With DFT (r2SCAN), we obtain for the Ga(Mn) defect in monoclinic MnCrF5 in C2/c, No. 15 (1 out of 4) (remark: doubtful) a substitution energy of 2.1 eV.

With PET-OMat-S (machine-learned potential), we obtain for tetragonal Y3AgZn2 in P4/mmm, No. 123 a V/N of 23 Å3/atom.

With hybrid DFT (HSE06), we obtain for monoclinic CuAlSTe (010) in Cc, No. 9 (7.9 Å thick) a theoretical band gap of 2.3 eV.

With DFT (PBEsol), we obtain for V16ON in Cmmm a theoretical band gap of 0.0 eV.

Calculations on monoclinic K2CaBr4 (100) in C2/m, No. 12 (18.3 Å thick) with r2SCAN+D3(BJ)-ATM yield an ionisation energy of 6.3 eV.

With hybrid DFT (HSE06), we obtain for BaAg4As2 in P42/mnm (remark: doubtful: it includes the strain energy of another functional's geometry) a formation enthalpy of -0.4 eV per atom.

Calculations on Zr substituting for Fe in FeGa3 in P42/mnm (1 in 8) with DFT (PBEsol) yield a theoretical occupied-unoccupied gap of 0.019 eV.

With DFT (r2SCAN), we obtain for the (110) surface of K2LaO6At in Fm-3m (6.1 Å film) an ionisation energy of 5.7 eV.

Calculations on Mo substituting for V in Sc3VO7 in C2221 (1 in 4) with DFT (PBEsol) yield a total magnetization of the cell of 1 μ_B and a maximum spin magnetic moment on a single atom of 0.279 μ_B.

With rVV10, we obtain for Bi substituting for Sn in ScPt9Sn2 in P4/mmm (1 in 4) (remark: doubtful: it includes the strain energy of another functional's geometry) a substitution energy of 1.4 eV.

With SCAN+rVV10, we obtain for SrRh2 in P63/mmc a near-Fermi-level density of states (DOS, window half-width ≈ 0.4 eV) of 0.921 states/eV per atom.

With r2SCAN+D4, we obtain for the S(Ag)^{×} defect in orthorhombic RbAgZnS2 in Cmme, No. 67 (40-atom cell, μi = μi(pure element)) a ΔEf of 1.0 eV.